DFT results

## Si in #227, Ag_i at the 30° Shockley partial, Burgers vector 1/6⟨112⟩, line along ⟨110⟩, glide plane (111), core structure: glide set, with its core atoms paired along the line, one defect per 15.4 Å of line
r²SCAN results
distance from Ag to its nearest atom (at the core, charge +1): 2.68 Å
Löwdin charge of Ag (at the core, charge +1): 0.74 e
distance of its best site from the core's centre (charge +1): 0.9 Å
excess Voronoi volume of its best site in the clean core (charge +1): 3.6 %

## F_O in a-InGaZnO4 (cooling rate 3 K/ps), nearest neighbors of the original O atom: Ga (1.85 Å), Zn (1.97 Å), Zn (2.14 Å), In (2.21 Å), EF = EC, vs. ½F2 and ½O2
HSE06 (relaxed in HSE06) results
remark: a learned potential made the glass; not checked against measurements; one site in one model; includes a lasting rearrangement of the glass
formation energy (charge -1): 1.00 eV

## aqueous cleavage of the Si-N bond of Si(NHSiH3)3-NH2 (a cluster model of silicon nitride) by NH2OH (by its O), 3 additional explicit H₂O, etchant at 1 mol L⁻¹, associative reaction path
PBE0-D3(BJ)/SMD//B3LYP-D4 results
remark: this method missed its lab check
Gibbs energy of the reactant complex relative to the separated reactants (25 °C): 14.0 kJ/mol
Gibbs energy of the first transition state relative to the separated reactants (Si-O forms, 25 °C): 67.4 kJ/mol
Gibbs energy of the intermediate relative to the separated reactants (adduct, 25 °C): 15.0 kJ/mol
Gibbs energy of the second transition state relative to the separated reactants (Si-N breaks, 25 °C): 22.1 kJ/mol
Gibbs energy of the product complex relative to the separated reactants (25 °C): -16.9 kJ/mol

## a-HfO2 with a surface OH coverage of 6.7 per nm², trichloro(propyl)silane adsorbed, 1.19 nm² supercell
ωB97M-V//r2SCAN+rVV10 results
remark: not checked against measurements; includes a rearrangement of the surface; one patch of a glass that a learned potential made
molecular adsorption energy (negative if bound): -1.02 eV

## amorphous Si3N4 with surface densities of 4.3 NH2 and 4.3 NH per nm², reaction [C2H2N3]* + Hf(NMe2)4 → NMe2* + [C2H2N3]Hf(NMe2)3 (Hf(NMe2)4 = tetrakis(dimethylamido)hafnium) at a full inhibitor layer of 1,2,4-triazole (bound by triazole + NH2* → C2H2N3* + NH3; 3.4 per nm²), 1.16 nm² supercell, gas pressure 10 Pa
transition-state theory on ωB97M-V//r2SCAN+rVV10 results
remark: not checked against measurements; its edge-sharing tetrahedra may be unusually reactive; one patch of a glass that a learned potential made; the slab has a lower form; with estimated vibrations
log10 of the net rate per site in s⁻¹, ignoring competing reactions (150 °C): -10.7
log10 of the net rate per site in s⁻¹, ignoring competing reactions (250 °C): -9.9
log10 of the net rate per site in s⁻¹, ignoring competing reactions (350 °C): -9.4

## amorphous oxide with a metal composition of In:Ga:Zn = 5:1:6, In atom (neighbours O at 2.07, 2.09, 2.11, 2.12 and 2.19 Å; nearest metal Zn at 3.06 Å), undefected host, quenched structure no. 3
r2SCAN ΔSCF results
remark: not checked against measurements; a learned potential made the glass
core-level In 3d binding-energy shift (relative to its element's mean in the defect-free film): -0.38 eV

## AlMe2Cl adsorbed on amorphous SiO2 with 4.1 Si-CH3 per nm², 0.69 intact molecules per nm²
HSE06-D3//r2SCAN+rVV10 results
remark: not checked against measurements; one small patch, and a learned potential made the glass; counts from the monomer, though the vapour can be largely dimers
adsorption energy (negative if bound): -1.05 eV

## aqueous cleavage of the B-O bond of B(OH)2-OSi(OH)3 (a cluster model of borosilicate glass) by water (helped by acetic acid), 3 additional explicit H₂O, etchant at 1 mol L⁻¹, associative reaction path
ωB97M-V/SMD//B3LYP-D4 results
remark: this method missed its lab check
electronic energy of the reactant complex relative to the separated reactants: -64.2 kJ/mol
electronic energy of the first transition state relative to the separated reactants (B-O forms): -28.0 kJ/mol
electronic energy of the first intermediate relative to the separated reactants (adduct): -44.4 kJ/mol
electronic energy of the second transition state relative to the separated reactants (2 H transfers): -8.9 kJ/mol
electronic energy of the second intermediate relative to the separated reactants (adduct): -21.7 kJ/mol
electronic energy of the third transition state relative to the separated reactants (B-O breaks): -21.8 kJ/mol

## previously adsorbate-free (111) face of bixbyite-structure In2O3 carrying 6.8 hydrogen adatoms per square nanometer, removal of one surface atom as H2O(g), 1.78 nm² surface cell
RPBE//r2SCAN+rVV10 results
remark: not checked against measurements; a rebuilt layer, which a real surface needn't reach; an upper bound; electrons probably enter the slab's conduction band, so it's sensitive to the cell and method
removal energy (at the easiest site found, with any ligands taken from the surface): 0.15 eV

## wurtzite AlN co-doped with Mg (25% of cation sites) and Ta (12.5% of cation sites), (0001) layer under equibiaxial strain of +1%, one Al30Mg12Ta6N48 special quasi-random cell, domain-wall-free polarity inversion through the h-BN-like layered structure
GGA-PBEsol results
remark: not checked against measurements
switching barrier: 133.8 meV per formula unit
energy of the reversed state relative to the start, with the dopants left in place: -0.5 meV per formula unit
spontaneous polarization (half the charge switched along c): 114.8 μC/cm²

## anatase (TiO2), Mg_{i} diffusion, path: the lowest for long-range travel, charge +2
HSE results
remark: not checked against measurements
migration barrier: 0.63 eV
migration volume (positive if pressure raises the barrier): 1.9 Å³
slope of the migration barrier with tensile biaxial strain in the (001) plane: 55 meV/%
slope of the migration barrier with tensile strain under uniaxial stress along [100] (minimum over orientations): -68 meV/%
slope of the migration barrier with tensile strain under uniaxial stress along [100] (maximum over orientations): 112 meV/%

## yttrium palladium sulfide YPd3S4 in #223
r²SCAN results
lattice constant a: 6.672 Å
expt.: a = 6.635 Å (NaPt3O4 type, powder diffraction)

## interstitial hydrogen in amorphous indium gallium zinc oxide (In:Ga:Zn = 1:3:2), EF at CBM, ½H2 as reference state, 168-atom structure no. 8
HISS results
remark: a learned potential made the glass; not checked against measurements; includes a lasting rearrangement of the glass
formation energy at the most stable site (charge -1, as a hydroxyl beside two trapped electrons): -0.92 eV

## decomposition of surface-bound CHC(O)O to surface-bound CC(O)O and hydrogen adatom on Mo(321)
optB88-vdW//rev-vdW-DF2 results
remark: not checked against measurements
reaction energy (each species adsorbed separately): -0.54 eV

## CH3OH adsorbed on the Al/Sc termination of Al3Sc(111)
RPBE//rev-vdW-DF2 results
remark: the same calculation in rev-vdW-DF2 missed its lab check on binding energies
harmonic free energy of adsorption at 10 Pa (200 °C): 0.73 eV
harmonic free energy of adsorption at 10 Pa (300 °C): 0.96 eV
harmonic free energy of adsorption at 10 Pa (400 °C): 1.18 eV

## Ru in #225, [111] tensile deformation with full transverse and shear relaxation
r²SCAN results
remark: not checked against measurements; in r2SCAN an instability sets in before the peak
engineering tensile strain at the peak stress: 20 %

## SnO2 (P42/mnm) doped on the O site at an atomic ratio H/(H+O) of 2.08% (1.1×10²¹ cm⁻³), without spin-orbit coupling, periodic arrangement of neutral dopant atoms, undoped bulk r2SCAN cell dimensions
LAK on r2SCAN geometries results
remark: not checked against measurements; the Fermi level is uncertain
Fermi level above the conduction band edge: 0.886 eV

## P21/c monoclinic phase of HfO2 with Sm dopants at 6.25% of cation sites and charge-neutralizing O vacancies at 1.56% of sites, zero pressure, one Hf30Sm2O63 SQS
GGA-PBEsol results
remark: not checked against measurements
energy relative to the polar Pca21 phase: -44.4 meV per formula unit

## H2S adsorbed on hydroxylated α-Al2O3(1-102), with 4.1 terminal OH and 4.1 bridging OH per nm², coverage 0.82 per nm², intact
HSE06-D3//r2SCAN+rVV10 results
remark: not checked against measurements; at best metastable, as a reacted form is lower in r2SCAN+rVV10
adsorption energy (negative if bound): -1.05 eV

## baddeleyite (ZrO2), Os_{Zr}, ground-state configuration in each charge state
DD-r2SCAN results
remark: the supercell may bias an open shell's anisotropy; not checked against measurements
lowest principal value of the elastic dipole (positive if it expands the crystal) (charge +1, Fermi level at the valence band top): -12.8 eV
middle principal value of the elastic dipole (positive if it expands the crystal) (charge +1, Fermi level at the valence band top): -2.4 eV
highest principal value of the elastic dipole (positive if it expands the crystal) (charge +1, Fermi level at the valence band top): 4.6 eV

## SiIOC(CH3)(CHC(CH3)(O))* on Si-terminated CoSi2(111)
rev-vdW-DF2 results
shortest bond from adsorbate O to surface Si: 1.73 Å
shortest bond from adsorbate C to surface Co: 2.27 Å
shortest bond from adsorbate C to surface Si: 1.94 Å
shortest bond from adsorbate Si to surface Co: 2.20 Å
shortest bond from adsorbate Si to surface Si: 2.47 Å
longest C-C bond length within the adsorbate: 1.51 Å

## β-SiC, I_{C}
r²SCAN results
distance from the I atom to its nearest neighbour, Si (charge +3): 2.39 Å
displacement of the I atom from the lattice site (charge +3): 0.00 Å
distance from the I atom to its nearest neighbour, Si (charge +2): 2.40 Å
displacement of the I atom from the lattice site (charge +2): 0.05 Å
distance from the I atom to its nearest neighbour, Si (charge +1): 2.43 Å
displacement of the I atom from the lattice site (charge +1): 0.03 Å

## dissociation of adsorbed SiClOH into adsorbed SiOH and adsorbed Cl on the Ru/Si-terminated (110) surface of CsCl-type RuSi
rev-vdW-DF2 results
remark: not checked against measurements
reaction energy (each species adsorbed separately): 0.42 eV

## the gas-phase dissociative ionization e⁻ + MoO2(NH2)2 → MoO2(NH2) + NH2⁺ + 2 e⁻
ωB97M-V//ωB97X-D3(BJ) results
remark: not checked against measurements
thermochemical threshold energy at 0 K: 14.82 eV